Simulation summary

* F-terminated diamond (110) contacted by W: DFT (r2SCAN) interfacial energy -1.10 J/m^2
* Bi<sub>2</sub>Al<sub>4</sub>O<sub>9</sub> (100) on top of BAsO<sub>4</sub> (100): r2SCAN+rVV10 ideal work of separation 0.11 J/m^2, minimum atom–atom distance between film and substrate 3.02 Å, interface dipole potential 0.06 eV